DFT results

DFT-PBE run on Al2B3N4P (space group #44), +1.12% [001]/[100] shear strain (remark: doubtful) finished: directional harmonic mean hole mass ⟨1/mh*⟩⁻¹ = 0.417 m0
DFT-PBEsol run on Cd3MnTe4 (space group Pmm2) finished: directional harmonic mean hole mass ⟨1/mh*⟩⁻¹ = 0.239 m0, maximum local spin moment = 4.098 μ_B
GLLB-SC run on vacancy-ordered double perovskite potassium hexabromostannate (space group #225), +1.6% biaxial strain parallel to (001) (remark: doubtful) finished: directional harmonic mean hole mass ⟨1/mh*⟩⁻¹ = 1.263 m0
DFT-PBE run on Li4NCl (space group R-3m), -3% biaxial strain in the (0001) plane (remark: doubtful) finished: directional harmonic mean hole mass ⟨1/mh*⟩⁻¹ = 0.990 m0
DFT (LDA) run on ordered Mg0.75Cd0.25S (space group #215), -3% biaxial strain parallel to (111) finished: directional harmonic mean hole mass ⟨1/mh*⟩⁻¹ = 0.566 m0
DFT-PBE run on CdO8W2Zn (space group #3) (remark: doubtful) finished: directional harmonic mean hole mass ⟨1/mh*⟩⁻¹ = 1.391 m0
DFT-r2SCAN run on cubic rubidium hexafluorosilicate, +0.5% strain applied along the [001] axis (remark: doubtful) finished: directional harmonic mean hole mass ⟨1/mh*⟩⁻¹ = 9.063 m0
rev-vdW-DF2 run on InSc5N6 (space group Cm) finished: directional harmonic mean hole mass ⟨1/mh*⟩⁻¹ = 0.428 m0
TASK run on thiogallate-type cadmium thioaluminate, under an applied pressure of 6 GPa finished: directional harmonic mean hole mass ⟨1/mh*⟩⁻¹ = 0.583 m0
DFT (LDA) run on BiIn3O6 (space group #146), -1% biaxial strain parallel to (0001) finished: directional harmonic mean hole mass ⟨1/mh*⟩⁻¹ = 2.173 m0, strain energy Es = 2.538 meV atom⁻¹, ⟨σ∥⟩ (tension positive) = -2.955 GPa
DFT-PBE run on lutetium scandate (space group #140) (remark: doubtful) finished: directional harmonic mean hole mass ⟨1/mh*⟩⁻¹ = 1.034 m0
DFT-PBE run on GeN4SiZn2 (space group #7) finished: directional harmonic mean hole mass ⟨1/mh*⟩⁻¹ = 1.099 m0
GLLB-SC run on BiS6Sb3, freestanding sheet finished: directional harmonic mean hole mass ⟨1/mh*⟩⁻¹ = 0.778 m0
DFT-PBEsol run on AgLiO6Ta2 (space group #146), -1% biaxial strain parallel to (0001) (remark: doubtful) finished: directional harmonic mean hole mass ⟨1/mh*⟩⁻¹ = 1.767 m0
BLYP run on BaHfSi3O9 (space group P-6c2), +0.8% biaxial strain in the (0001) plane finished: directional harmonic mean hole mass ⟨1/mh*⟩⁻¹ = 2.774 m0
rev-vdW-DF2 run on ordered CrCl1.5I1.5 (space group #38) finished: directional harmonic mean hole mass ⟨1/mh*⟩⁻¹ = 2.129 m0, maximum local spin moment = 2.922 μ_B
DFT-PBE run on BaO6PbSrTi (space group #25), +0.8% biaxial strain parallel to (001) (remark: doubtful) finished: directional harmonic mean hole mass ⟨1/mh*⟩⁻¹ = 1.329 m0
DFT-PBEsol run on Na4O8SSe (space group #22), -3.6% strain applied along the [100] axis (remark: doubtful) finished: directional harmonic mean hole mass ⟨1/mh*⟩⁻¹ = 4.732 m0
DFT (LDA) run on hafnium germanate (space group #65), +1% biaxial strain parallel to (001) finished: directional harmonic mean hole mass ⟨1/mh*⟩⁻¹ = 1.662 m0, strain energy Es = 2.565 meV atom⁻¹, ⟨σ∥⟩ (tension positive) = 4.157 GPa
revTPSS run on HfO4Sn (space group #88), in the unit cell of SnGeO4 finished: directional harmonic mean hole mass ⟨1/mh*⟩⁻¹ = 1.565 m0
DFT-PBE run on ordered Ge0.75Si0.25O2 (space group #5), uniaxial strain ∥ [100]: +3%, transverse dimensions constant (remark: doubtful) finished: directional harmonic mean hole mass ⟨1/mh*⟩⁻¹ = 2.946 m0
DFT-PBEsol run on GaIn3N7Sc3 (space group #160) finished: directional harmonic mean hole mass ⟨1/mh*⟩⁻¹ = 0.465 m0
GLLB-SC run on ordered Ga0.125Al0.875N (space group #156), under an applied pressure of 1.5 GPa finished: directional harmonic mean hole mass ⟨1/mh*⟩⁻¹ = 0.900 m0
DFT-r2SCAN run on ordered AlAs0.5Sb0.5 (space group #160) finished: directional harmonic mean hole mass ⟨1/mh*⟩⁻¹ = 0.224 m0
rVV10 run on W3MoSe8 (space group Imm2), -1.5% uniaxial strain along [001] finished: directional harmonic mean hole mass ⟨1/mh*⟩⁻¹ = 0.964 m0, strain energy Es = 2.509 meV atom⁻¹, axial stress under uniaxial loading (tensile positive) = -2.529 GPa
DFT-r2SCAN run on PtRb2S2 (space group #71) (remark: doubtful) finished: directional harmonic mean hole mass ⟨1/mh*⟩⁻¹ = 1.467 m0
r2SCAN+rVV10 run on H2SeO4 (space group P212121), +1% uniaxial strain along [010] (remark: doubtful) finished: directional harmonic mean hole mass ⟨1/mh*⟩⁻¹ = 4.384 m0
DFT-PBE run on HfO6Pb2Zr (space group #38) (remark: doubtful) finished: directional harmonic mean hole mass ⟨1/mh*⟩⁻¹ = 0.538 m0
DFT-r2SCAN run on Al2O6SrTi (space group #155) finished: directional harmonic mean hole mass ⟨1/mh*⟩⁻¹ = 1.339 m0
DFT (LDA) run on ordered Sn0.5Si0.5O2 (space group #7), +1% biaxial strain parallel to (001) (remark: doubtful) finished: directional harmonic mean hole mass ⟨1/mh*⟩⁻¹ = 4.551 m0
LAK run on Pb4S3Se2Sn (space group #107) finished: directional harmonic mean hole mass ⟨1/mh*⟩⁻¹ = 0.178 m0
DFT-PBE run on O6Pb2SnTi (space group #123) finished: directional harmonic mean hole mass ⟨1/mh*⟩⁻¹ = 0.501 m0